Calculated properties

r2SCAN meta-GGA run on HfZrN(10-11) (space group P3m1) (remark: on the HfN side of (10−11), next to Hf and Zr) finished: energy of dissociatively adsorbed H2O with adjacent fragments, using the r²SCAN functional = -4.16 eV
r2SCAN meta-GGA run on TaIr2Zn (space group I4/mmm) finished: calculated density = 17.67 g/cc, ΔE vs. competing phases = -59 meV/atom, cohesive energy = 6.56 eV/atom, electronic DOS g(EF) = 0.25 per eV per atom
r2SCAN meta-GGA run on CaB2C6 (space group P6/mmm) finished: shear modulus G = 82 GPa, Young's modulus of elasticity = 206 GPa
r2SCAN meta-GGA run on NiAuBi3 (space group P21/m) finished: calculated density = 11.71 g/cc, ΔE vs. competing phases = 21 meV/atom, cohesive energy = 2.97 eV/atom, electronic DOS g(EF) = 0.43 per eV per atom
HSE06 hybrid DFT run on Ba2Ag2HfSe5 (space group C2/m) finished: net magnetization = 0.0 μB/atom
r2SCAN meta-GGA run on hollandite-type AgMn4O8 finished: enthalpy of formation = -1.8 eV/atom
r²SCAN+rVV10 run on La5Pb2As (space group Pbam) finished: shear modulus G = 27 GPa, Young's modulus of elasticity = 69 GPa
r²SCAN+rVV10 run on KCuTe2 (space group P21/c) finished: area-weighted mean surface energy from the Wulff construction = 0.296 J m-2, Wulff area ratio A_{hkl}/A_total for the dominant form = 26 %, Wulff shape flatness = 1.24, Wulff shape elongation = 1.03, sphericity of the equilibrium crystal shape = 0.92, 5 nm particle formation energy = -0.423 eV/atom